{"compound": "the aqueous reaction SiH2F(SiH3) + HOCl → HCl + SiH2F(OSiH3)", "system": "undissociated molecules at 1 mol/L in pure water, no explicit solvent", "method": "DLPNO-CCSD(T)/CBS//B3LYP-D4 plus ωB97M-V/SMD solvation", "remark": "checked against only a few measurements", "Gibbs energy of reaction at 25 °C [kJ/mol]": -455.7}
{"compound": "process S(O)2(OH)(OOH) + Ge(OH)(GeH3)3 → H2SO4 + Ge(OH)(GeH3)2(OGeH3) in the aqueous phase", "system": "un-ionized molecules at 1 M in pure water, without explicit solvation", "method": "ωB97M-V/C-PCM//B3LYP-D4", "remark": "checked against only a few measurements", "Gibbs energy of reaction at 25 °C [kJ/mol]": -379.7}
{"compound": "the aqueous reaction H3PO4 + Si(OH)2(CH2OH)(OSiH3) → Si(OH)2(CH2OH)(OP(O)(OH)2) + SiH3(OH)", "system": "undissociated molecules at 1 mol/L in pure water, no explicit solvent", "method": "ωB97M-V/C-PCM//B3LYP-D4", "remark": "checked against only a few measurements", "Gibbs energy of reaction at 25 °C [kJ/mol]": -0.4}
{"compound": "process H2O2 + Si(OH)3(OSiH3) → H2O + Si(OH)2(OOH)(OSiH3) in the aqueous phase", "system": "un-ionized molecules at 1 M in pure water, without explicit solvation", "method": "ωB97M-V/SMD//B3LYP-D4", "remark": "checked against only a few measurements", "Gibbs energy of reaction at 25 °C [kJ/mol]": 24.7, "electronic energy of reaction [kJ/mol]": 11.8}
{"compound": "process SiH2F(SiH3) + H2O → SiHF(OH)(SiH3) + H2 in the aqueous phase", "system": "un-ionized molecules at 1 M in pure water, without explicit solvation", "method": "ωB97M-V/C-PCM//B3LYP-D4", "remark": "checked against only a few measurements", "Gibbs energy of reaction at 25 °C [kJ/mol]": -88.4}
{"compound": "HCl + Sc(OH)2(OScCl2(H2O))(H2O) = ScCl3(H2O) + Sc(OH)3(H2O) (aqueous, left to right)", "system": "un-ionized molecules at 1 M in pure water, without explicit solvation", "method": "r²SCAN-D4/SMD//B3LYP-D4", "remark": "checked against only a few measurements", "Gibbs energy of reaction at 25 °C [kJ/mol]": -4.5}
{"compound": "process H2O2 + SiF(OH)(OSiH3)2 → SiF(OH)(OOH)(OSiH3) + SiH3(OH) in the aqueous phase", "system": "un-ionized molecules at 1 M in pure water, without explicit solvation", "method": "ωB97M-V/SMD//B3LYP-D4", "remark": "checked against only a few measurements", "Gibbs energy of reaction at 25 °C [kJ/mol]": 34.1, "electronic energy of reaction [kJ/mol]": 34.6}
{"compound": "aqueous reaction H7FO6Si5 (SMILES F[Si]12O[SiH2]O[SiH](O[SiH2]O1)O[SiH2]O2) + H3PO4 → H10FO10PSi5 (SMILES O=P(O)(O)O[Si]1(F)O[SiH2]O[SiH](O[SiH2]O)O[SiH2]O1)", "system": "un-ionized molecules at 1 M in pure water, without explicit solvation", "method": "ωB97M-V/SMD//B3LYP-D4", "remark": "checked against only a few measurements", "Gibbs energy of reaction at 25 °C [kJ/mol]": 16.5, "electronic energy of reaction [kJ/mol]": -38.3}
{"compound": "the aqueous reaction HF + H12OSi6 (SMILES O[SiH]1[SiH2][SiH2][SiH2][SiH2][SiH2]1) → SiHF(OH)(SiH2SiH2SiH2SiH2SiH3)", "system": "undissociated molecules at 1 mol/L in pure water, no explicit solvent", "method": "ωB97M-V/SMD//B3LYP-D4", "remark": "checked against only a few measurements; the continuum hydrates HF too weakly", "Gibbs energy of reaction at 25 °C [kJ/mol]": -112.0, "electronic energy of reaction [kJ/mol]": -145.0}
{"compound": "process HCl + Hf(OH)3(NHHfF3) → HfF3Cl + Hf(OH)3(NH2) in the aqueous phase", "system": "un-ionized molecules at 1 M in pure water, without explicit solvation", "method": "ωB97M-V/SMD//B3LYP-D4", "remark": "checked against only a few measurements", "Gibbs energy of reaction at 25 °C [kJ/mol]": -71.5, "electronic energy of reaction [kJ/mol]": -66.7}
{"compound": "process H2O + Si(OH)2(CF3)(OSiH3) → SiH3(OH) + Si(OH)3(CF3) in the aqueous phase", "system": "un-ionized molecules at 1 M in pure water, without explicit solvation", "method": "LC-ωPBE-D3(BJ)/SMD//B3LYP-D4", "remark": "checked against only a few measurements", "Gibbs energy of reaction at 25 °C [kJ/mol]": 5.0}
{"compound": "process H2O + SiF2(OH)(GeH3) → SiF2(OH)2 + GeH4 in the aqueous phase", "system": "un-ionized molecules at 1 M in pure water, without explicit solvation", "method": "ωB97M-V/C-PCM//B3LYP-D4", "remark": "checked against only a few measurements", "Gibbs energy of reaction at 25 °C [kJ/mol]": -114.9}